First-principles data

InAl2NAs2 (Imm2) by r²SCAN → computed E_g 0.46 eV
cubic perovskite HgCsF₃ by LDA → computed E_g 0.56 eV
InTlSeCl₆ (I4̄), under uniaxial strain of -2.4% in the [001] direction by GW (G₀W₀@r2SCAN) → computed E_g 3.66 eV
Ca₄Sr₃BaSb₄ (Amm2) by AM05 → computed E_g 0.00 eV